DFT results

Formula	Space group	System	Method	Remark	Overall reaction energy per atom removed [eV]
LaCl3(10-10)	-	reaction La* + 3 Cl* + 2 HCOOH(g) → La vacancy + LaCl(HCOO)2(g) + 2 HCl(g) at a top La atom (originally bonded to 8 Cl), 1.96 nm² cell	rev-vdW-DF2//r²SCAN+rVV10	r2SCAN+rVV10 missed its lab check on which materials etch	4.14
(10-14) surface of CoCl2 with one extra CoCl2 unit	-	reaction Co* + 2 Cl* + N2H4(g) → CoCl2(N2H4)(g) at the added Co atom (originally bonded to 4 Cl), 1.49 nm² surface cell	rev-vdW-DF2//r²SCAN+rVV10	not checked against measurements; its electronic state is in doubt	0.06
(100) surface of β-ZrF4 with one ZrF4 unit added	-	reaction Zr* + 4 F* + H2O(g) → ZrF3(OH)(g) + HF(g) at the added Zr atom (originally bonded to 6 F), 1.54 nm² surface cell	HSE06-D3(BJ)//r²SCAN+rVV10	r2SCAN+rVV10 missed its lab check on which materials etch	2.11
(111) CdF2	-	reaction Cd* + 2 F* + HCOOH(g) → Cd vacancy + CdF(HCOO)(g) + HF(g) at a top Cd atom (originally bonded to 7 F), 1.50 nm² surface cell	ωB97M-V//r²SCAN+rVV10	r2SCAN+rVV10 missed its lab check on which materials etch	4.37
bare (010) surface of β-Ga2O3	-	reaction Ga* + 3 HCl(g) + DME(g) → Ga vacancy holding 3 H + GaCl3(DME)(g) (DME = 1,2-dimethoxyethane) at a top Ga atom (originally bonded to 3 O), 1.37 nm² surface cell	rev-vdW-DF2//r²SCAN+rVV10	not checked against measurements; the surface is metastable, as it has a lower form	-4.65
(111) SrF2	-	reaction Sr* + 2 F* + CO(g) → Sr vacancy + SrF2(CO)(g) at a top Sr atom (originally bonded to 7 F), 1.29 nm² surface cell	RPBE//r²SCAN+rVV10	not checked against measurements	4.85
fluorinated m-HfO2(-111) with 18.3 F/nm²	-	reaction Hf* + 4 F* + 2 C2H6(g) → Hf vacancy + HfF2(C2H5)2(g) + 2 HF(g) at a top Hf atom (originally bonded to 6 F; already out on the surface, 6.3 Å from its lattice site), on a reconstructed surface, cell area 1.31 nm²	ωB97M-V//r²SCAN+rVV10	r2SCAN+rVV10 missed its lab check on which materials etch; the surface has many rebuilt forms, and lower ones may exist; the surface is metastable, as it has a lower form	7.33
bulk CuCl	F-43m	etch reaction CuCl(s) + CO(g) → CuCl(CO)(g)	r²SCAN+rVV10	-	0.31
solid NiF2	P42/mnm	etch reaction NiF2(s) + 2 pyridine(g) → NiF2(py)2(g) (py = pyridine)	rev-vdW-DF2//r²SCAN+rVV10	only r2SCAN+rVV10 has a lab check's verdict; a structure isn't fully relaxed; another spin state is close in energy	-0.52
amorphous HfOF2	-	reaction Hf* + 4 F* + 2 SiI4(g) → Hf vacancy + HfF2I2(g) + 2 SiFI3(g) at a top Hf atom (originally bonded to 6 F), 1.39 nm² cell	RPBE//r²SCAN+rVV10	r2SCAN+rVV10 missed its lab check on which materials etch; one site of one small amorphous model	0.52
solid MnCl2	R-3m	etch reaction MnCl2(s) + HNMe2(g) → MnCl(NMe2)(g) + HCl(g)	r²SCAN+rVV10	-	3.60
bulk CuCl2	C2/m	etch reaction CuCl2(s) + 2 CF3COOH(g) → Cu(CF3COO)2(g) + 2 HCl(g)	rev-vdW-DF2//r²SCAN+rVV10	only r2SCAN+rVV10 has a lab check's verdict	2.00
ScF3(100) at its fivefold site	-	reaction Sc* + 3 F* + 3 CF3COOH(g) → Sc vacancy + Sc(CF3COO)3(g) + 3 HF(g) at a top Sc atom (originally bonded to 5 F), 1.62 nm² cell	ωB97M-V//r²SCAN+rVV10	r2SCAN+rVV10 missed its lab check on which materials etch; includes a rearrangement of the surface; the vacancy's form may be peculiar to r2SCAN+rVV10	5.04
fluorinated rutile SnO2(110), with 9.3 F per nm²	-	reaction Sn* + 4 F* + 2 Hdmae(g) → Sn vacancy + SnF2(dmae)2(g) + 2 HF(g) (dmae = 2-dimethylaminoethoxide) at a top Sn atom (originally bonded to 5 O and 1 F), 1.29 nm² cell	RPBE//r²SCAN+rVV10	r2SCAN+rVV10 missed its lab check on which materials etch; sensitive to the slab's thickness	2.47
bulk Ni	Fm-3m	etch reaction Ni(s) + 2 HCl(g) + CO(g) → NiCl2(CO)(g) + H2(g)	r²SCAN+rVV10	not checked against measurements; another spin state is close in energy	0.21
(100) surface of HfF4 with one extra HfF4 unit	-	reaction Hf* + 4 F* + 3 Si(CH3)3(OCH3)(g) → HfF(OCH3)3(g) + 3 SiF(CH3)3(g) at the added Hf atom (originally bonded to 6 F), 1.52 nm² surface cell	RPBE//r²SCAN+rVV10	r2SCAN+rVV10 missed its lab check on which materials etch	-0.49